Calculated properties

## RbBaAg2Te4 (#107)
r²SCAN+rVV10 results
heat of formation: -0.9 eV per atom